Simulation summary

Crystal & Space group & Method & Compression modulus [GPa] \\
\hline
NbVMn & Imma & MACE-MPA-0 (machine-learned potential) & 220 \\